First-principles data

Compound, Symmetry, Functional, Result
RbHgTaBr6, P-31c, r2SCAN+rVV10, average Bader volume of Rb 31.9 Å^3; average Bader volume of Hg 41.8 Å^3; average Bader volume of Ta 12.2 Å^3; average Bader volume of Br 38.2 Å^3
Ba4TiAs4, P42/nmc, r2SCAN+rVV10, average Bader volume of Ba 30.2 Å^3; average Bader volume of Ti 11.5 Å^3; average Bader volume of As 43.1 Å^3
Ba2Zn6In, P-3m1, DFT-r2SCAN, average Bader volume of Ba 26.8 Å^3; average Bader volume of Zn 20.6 Å^3; average Bader volume of In 30.2 Å^3
Na3PuV2S6, C2/m, DFT-r2SCAN, average Bader volume of Na 9.0 Å^3; average Bader volume of Pu 18.7 Å^3; average Bader volume of V 10.4 Å^3; average Bader volume of S 28.2 Å^3
YZn3N3, P63/mmc, DFT-r2SCAN, average Bader volume of Y 12.2 Å^3; average Bader volume of Zn 11.1 Å^3; average Bader volume of N 13.6 Å^3
Cd4Be3Si3O12S, P-43n, DFT-r2SCAN, average Bader volume of Cd 17.7 Å^3; average Bader volume of Be 1.4 Å^3; average Bader volume of Si 2.8 Å^3; average Bader volume of O 15.7 Å^3; average Bader volume of S 31.3 Å^3
HfNi2Pt, P4/mmm, DFT-r2SCAN, average Bader volume of Hf 11.7 Å^3; average Bader volume of Ni 12.3 Å^3; average Bader volume of Pt 19.1 Å^3
LaZn4, Cmcm, DFT-r2SCAN, average Bader volume of La 23.1 Å^3; average Bader volume of Zn 18.4 Å^3
paralstonite Ba0.5Ca0.5CO3, -, DFT-r2SCAN, average Bader volume of Ba 23.4 Å^3; average Bader volume of Ca 12.1 Å^3; average Bader volume of C 3.0 Å^3; average Bader volume of O 15.3 Å^3
BaUTiO6, P21/c, DFT-r2SCAN, average Bader volume of Ba 25.3 Å^3; average Bader volume of U 14.0 Å^3; average Bader volume of Ti 7.7 Å^3; average Bader volume of O 15.4 Å^3
TlAgCuBr3, P21/m, r2SCAN+rVV10, average Bader volume of Tl 30.0 Å^3; average Bader volume of Ag 19.8 Å^3; average Bader volume of Cu 13.6 Å^3; average Bader volume of Br 31.5 Å^3
Ba4H4ICl3, P4mm, r2SCAN+rVV10, average Bader volume of Ba 26.4 Å^3; average Bader volume of H 11.9 Å^3; average Bader volume of I 46.1 Å^3; average Bader volume of Cl 32.1 Å^3